At the HSE06 level, Al on Ge's site next to Ga on Ge's site in rutile GeO2 in P42/mnm (charge -1, spin 1/2, about Cs symmetry, nucleus: Ge with 6 O at 1.83 to 1.95 Å, 1.95 Å from the atom with the most spin) (remark: the isotropic part lacks core polarization) shows an isotropic ⁷³Ge hyperfine coupling a of 8.49 MHz and an axial ⁷³Ge hyperfine coupling b (A∥ = a + 2b) of 0.30 MHz. According to PBEsol on HSE06 geometries, In on Ge's site next to a vacancy of Ge in diamond-cubic Ge in Fd-3m (at the measured lattice, charge -2, spin 1/2, about C2h symmetry, nucleus: Ge with 3 Ge at 2.46 to 2.49 Å and 1 In at 2.83 Å, 3.74 Å from the atom with the most spin, mean of 2 alike) (remark: probably depends on the cell's size; sensitive to the k-mesh; rough, as it's sensitive to the k-mesh; the isotropic part lacks core polarization) has an isotropic ⁷³Ge hyperfine coupling a of 2.84 MHz and an axial ⁷³Ge hyperfine coupling b (A∥ = a + 2b) of 0.08 MHz.